Within DFT (LDA), monoclinic Ba₃SrSn₂O₈ (#8) is found to have an effective mass of electrons of 0.39 m_0.

A two-dimensional structure of hexagonal SnAt₂ (#186) (1 layer thick) was studied in rVV10, where its effective mass of electrons equals 0.19 m_0.

Within r2SCAN-L, TiHf3Se8 (P2/m) (remark: doubtful: the gap is so narrow that the bands may be inverted) is found to have an effective mass of electrons of 0.47 m_0.

Within HSE12, LiZrPtGa (F-43m) is found to have an effective mass of electrons of 1.41 m_0.